Calculated properties

An O atom (bonded to 2 In and 1 Ga; 3.10 Å from the defect) at an O vacancy holding one H (charge +1; as H on metal; the missing O was bonded to 3 In and 1 Ga; nearest metals Ga at 1.8 Å, In at 2.4 Å, In at 2.5 Å, In at 2.5 Å and Ga at 3.6 Å) in amorphous In-Ga-Zn oxide (In:Ga:Zn = 2:1:2) was studied in r2SCAN meta-GGA (remark: not checked against measurements; a learned potential made the glass; without the cell's charged background, about 0.2 eV higher per unit of positive charge; with the core hole its sign may differ), where its initial-state O 1s binding-energy shift (relative to its element's mean in the defect-free film) equals -0.35 eV and its initial-state O 1s binding-energy shift (relative to the same atom without the defect) equals 0.16 eV.

An O atom (bonded to 1 Ga and 3 Zn; 3.65 Å from the defect) at interstitial H (charge +1; as a hydroxyl; nearest metals Zn at 2.5 Å, Ga at 2.5 Å, In at 2.6 Å, Ga at 2.7 Å and In at 2.8 Å) in amorphous In-Ga-Zn oxide (In:Ga:Zn = 2:1:1) was studied in r2SCAN meta-GGA (remark: not checked against measurements; a learned potential made the glass; without the cell's charged background, about 0.2 eV higher per unit of positive charge; with the core hole its sign may differ), where its initial-state O 1s binding-energy shift (relative to its element's mean in the defect-free film) equals 0.43 eV and its initial-state O 1s binding-energy shift (relative to the same atom without the defect) equals -0.07 eV.

Within r2SCAN meta-GGA, an O atom (neighbours Ga at 1.86 Å (which has 4 O), Zn at 1.99 Å (4 O), In at 2.13 Å (5 O); 1.7 Å from the defect) at an O vacancy (charge +2; the missing O was bonded to 1 In, 1 Ga and 1 Zn; nearest metals Zn at 2.0 Å, In at 2.3 Å, Ga at 2.9 Å, Zn at 3.2 Å and Ga at 3.3 Å) in amorphous InGaZnO4 of low density (4.75 g/cm³) (remark: not checked against measurements; a learned potential made the glass; without the cell's charged background, about 0.2 eV higher per unit of positive charge; with the core hole its sign may differ) is found to have an initial-state O 1s binding-energy shift (relative to its element's mean in the defect-free film) of 0.58 eV and an initial-state O 1s binding-energy shift (relative to the same atom without the defect) of 0.77 eV.

Within r2SCAN meta-GGA, an O atom (bonded to 3 In; 3.97 Å from the defect) at interstitial H (charge -1; as a hydroxyl; nearest metals In at 2.4 Å, In at 2.7 Å, In at 2.7 Å, In at 2.7 Å and In at 2.8 Å) in amorphous indium-zinc oxide (5:1 In:Zn) (remark: not checked against measurements; a learned potential made the glass; it may ionize in a larger cell; metals trap two of the electrons, and in HSE06 such forms are almost never as stable as charge +1; without the cell's charged background, about 0.2 eV higher per unit of positive charge; with the core hole its sign may differ) is found to have an initial-state O 1s binding-energy shift (relative to its element's mean in the defect-free film) of -0.10 eV and an initial-state O 1s binding-energy shift (relative to the same atom without the defect) of 0.24 eV.

An O atom (bonded to 2 Ga and 1 Zn; 3.08 Å from the defect) at an O vacancy (charge +2; the missing O was bonded to 2 Ga and 1 Zn; nearest metals Zn at 2.7 Å, Ga at 2.7 Å, Ga at 3.1 Å, Zn at 3.7 Å and Ga at 3.8 Å) in amorphous gallium-zinc oxide (1:1 Ga:Zn) was studied in r2SCAN meta-GGA (remark: not checked against measurements; a learned potential made the glass; without the cell's charged background, about 0.2 eV higher per unit of positive charge; with the core hole its sign may differ), where its initial-state O 1s binding-energy shift (relative to its element's mean in the defect-free film) equals 0.12 eV and its initial-state O 1s binding-energy shift (relative to the same atom without the defect) equals 0.01 eV.

Within r2SCAN meta-GGA, an O atom (neighbours Ga at 1.86 Å (which has 3 O), In at 2.09 Å (5 O), In at 2.43 Å (6 O); 2.89 Å from the defect) at interstitial H (charge -1; as H on metal; nearest metals Ga at 1.5 Å, Ga at 3.0 Å, In at 3.0 Å, Ga at 3.1 Å and Ga at 3.2 Å) in amorphous indium-gallium oxide (3:1 In:Ga) (remark: not checked against measurements; a learned potential made the glass; usually not the lowest form at this charge; without the cell's charged background, about 0.2 eV higher per unit of positive charge; with the core hole its sign may differ) is found to have an initial-state O 1s binding-energy shift (relative to its element's mean in the defect-free film) of -0.57 eV and an initial-state O 1s binding-energy shift (relative to the same atom without the defect) of -0.35 eV.

An O atom (bonded to 1 In, 2 Ga and 1 Zn; 3.65 Å from the defect) at interstitial H (charge +1; as a hydroxyl; nearest metals In at 2.3 Å, In at 2.6 Å, Zn at 2.6 Å, In at 2.6 Å and In at 2.8 Å) in amorphous In-Ga-Zn oxide (In:Ga:Zn = 4:1:1) was studied in r2SCAN meta-GGA (remark: not checked against measurements; a learned potential made the glass; without the cell's charged background, about 0.2 eV higher per unit of positive charge; with the core hole its sign may differ), where its initial-state O 1s binding-energy shift (relative to its element's mean in the defect-free film) equals 0.43 eV and its initial-state O 1s binding-energy shift (relative to the same atom without the defect) equals 0.05 eV.

Within r2SCAN meta-GGA, an O atom (bonded to 3 In and 1 Zn; 3.09 Å from the defect) at interstitial H (charge -1; as a hydroxyl; nearest metals In at 2.6 Å, Ga at 2.7 Å, In at 2.7 Å, In at 2.7 Å and In at 2.8 Å) in amorphous In-Ga-Zn oxide (In:Ga:Zn = 10:1:1) (remark: not checked against measurements; a learned potential made the glass; it may ionize in a larger cell; metals trap two of the electrons, and in HSE06 such forms are almost never as stable as charge +1; without the cell's charged background, about 0.2 eV higher per unit of positive charge; with the core hole its sign may differ) is found to have an initial-state O 1s binding-energy shift (relative to its element's mean in the defect-free film) of -0.17 eV and an initial-state O 1s binding-energy shift (relative to the same atom without the defect) of -0.07 eV.

Within r2SCAN meta-GGA, an O atom (bonded to 3 In and 1 Zn; to 2 In and 1 Zn without the defect; 2.79 Å from the defect) at interstitial H (charge -1; as a hydroxyl; nearest metals Zn at 2.1 Å, In at 2.4 Å, Zn at 2.5 Å, Zn at 2.6 Å and Zn at 2.9 Å) in amorphous In-Ga-Zn oxide (In:Ga:Zn = 5:1:6) (remark: not checked against measurements; a learned potential made the glass; the structure isn't a minimum in HSE06; it may ionize in a larger cell; metals trap two of the electrons, and in HSE06 such forms are almost never as stable as charge +1; includes a lasting rearrangement of the glass; without the cell's charged background, about 0.2 eV higher per unit of positive charge; with the core hole its sign may differ) is found to have an initial-state O 1s binding-energy shift (relative to its element's mean in the defect-free film) of -0.42 eV and an initial-state O 1s binding-energy shift (relative to the same atom without the defect) of 0.25 eV.

An O atom (bonded to 1 In, 2 Ga and 1 Zn; to 1 In, 1 Ga and 1 Zn without the defect; 3.81 Å from the defect) at interstitial H (charge +1; as a hydroxyl; nearest metals Ga at 2.3 Å, Ga at 2.3 Å, Zn at 2.4 Å, Zn at 2.5 Å and In at 2.6 Å) in a-In–Ga–Zn–O with cation ratio In:Ga:Zn = 2:2:1 was studied in r2SCAN meta-GGA (remark: not checked against measurements; a learned potential made the glass; includes a lasting rearrangement of the glass; without the cell's charged background, about 0.2 eV higher per unit of positive charge; with the core hole its sign may differ), where its initial-state O 1s binding-energy shift (relative to its element's mean in the defect-free film) equals 0.79 eV and its initial-state O 1s binding-energy shift (relative to the same atom without the defect) equals 0.71 eV.

Within r2SCAN meta-GGA, an O atom (bonded to 2 In and 2 Zn; 3.32 Å from the defect) at an O vacancy (charge +2; the missing O was bonded to 2 In and 1 Zn; nearest metals Zn at 2.0 Å, In at 2.4 Å, In at 2.5 Å, In at 3.4 Å and In at 3.5 Å) in a-In–Ga–Zn–O with cation ratio In:Ga:Zn = 5:1:3 (remark: not checked against measurements; a learned potential made the glass; without the cell's charged background, about 0.2 eV higher per unit of positive charge; with the core hole its sign may differ) is found to have an initial-state O 1s binding-energy shift (relative to its element's mean in the defect-free film) of 0.31 eV and an initial-state O 1s binding-energy shift (relative to the same atom without the defect) of -0.01 eV.

An O atom (bonded to 1 Ga and 3 Zn; 3.69 Å from the defect) at an O vacancy (charge 0; the missing O was bonded to 1 In, 1 Ga and 1 Zn; nearest metals In at 1.9 Å, Zn at 2.0 Å, Ga at 2.0 Å, Zn at 3.2 Å and Zn at 3.3 Å) in a-In–Ga–Zn–O with cation ratio In:Ga:Zn = 1:1:4 was studied in r2SCAN meta-GGA (remark: not checked against measurements; a learned potential made the glass; it may ionize in a larger cell; with the core hole its sign may differ), where its initial-state O 1s binding-energy shift (relative to its element's mean in the defect-free film) equals -0.08 eV and its initial-state O 1s binding-energy shift (relative to the same atom without the defect) equals -0.07 eV.

Within r2SCAN meta-GGA, an O atom (bonded to 2 In and 2 Zn; 3.38 Å from the defect) at an O vacancy holding one H (charge +1; as H on metal; the missing O was bonded to 1 In and 3 Zn; nearest metals Zn at 1.9 Å, Zn at 2.0 Å, Zn at 2.2 Å, In at 2.4 Å and Zn at 3.0 Å) in amorphous indium-zinc oxide (1:1 In:Zn) (remark: not checked against measurements; a learned potential made the glass; without the cell's charged background, about 0.2 eV higher per unit of positive charge; with the core hole its sign may differ) is found to have an initial-state O 1s binding-energy shift (relative to its element's mean in the defect-free film) of -0.16 eV and an initial-state O 1s binding-energy shift (relative to the same atom without the defect) of 0.27 eV.

Within r2SCAN meta-GGA, an O atom (bonded to 2 In and 2 Ga; 3.48 Å from the defect) at an O vacancy holding one H (charge -1; as H on metal; the missing O was bonded to 3 In and 1 Zn; nearest metals In at 2.2 Å, In at 2.2 Å, Zn at 2.3 Å, In at 2.3 Å and Ga at 3.2 Å) in a-In–Ga–Zn–O with cation ratio In:Ga:Zn = 4:2:3 (remark: not checked against measurements; a learned potential made the glass; it may ionize in a larger cell; metals trap two of the electrons, and in HSE06 such forms are almost never as stable as charge +1; without the cell's charged background, about 0.2 eV higher per unit of positive charge; with the core hole its sign may differ) is found to have an initial-state O 1s binding-energy shift (relative to its element's mean in the defect-free film) of 0.92 eV and an initial-state O 1s binding-energy shift (relative to the same atom without the defect) of 0.10 eV.

Within r2SCAN meta-GGA, an O atom (bonded to 2 In, 1 Ga and 1 Zn; 3.59 Å from the defect) at an O vacancy (charge +2; the missing O was bonded to 1 In, 1 Ga and 2 Zn; nearest metals Zn at 2.0 Å, Zn at 2.3 Å, In at 2.6 Å, Ga at 2.6 Å and In at 3.3 Å) in a-In–Ga–Zn–O with cation ratio In:Ga:Zn = 3:1:2 (remark: not checked against measurements; a learned potential made the glass; without the cell's charged background, about 0.2 eV higher per unit of positive charge; with the core hole its sign may differ) is found to have an initial-state O 1s binding-energy shift (relative to its element's mean in the defect-free film) of -0.23 eV and an initial-state O 1s binding-energy shift (relative to the same atom without the defect) of 0.09 eV.

An O atom (bonded to 1 In and 3 Zn; 2.74 Å from the defect) at an O vacancy holding two H (charge +2; as one H on metal and a hydroxyl; the missing O was bonded to 2 In and 2 Zn; nearest metals Zn at 1.9 Å, In at 2.0 Å, In at 2.3 Å, Zn at 3.0 Å and Zn at 3.5 Å) in amorphous indium-zinc oxide (1:2 In:Zn) was studied in r2SCAN meta-GGA (remark: not checked against measurements; a learned potential made the glass; without the cell's charged background, about 0.2 eV higher per unit of positive charge; with the core hole its sign may differ), where its initial-state O 1s binding-energy shift (relative to its element's mean in the defect-free film) equals 0.31 eV and its initial-state O 1s binding-energy shift (relative to the same atom without the defect) equals 0.24 eV.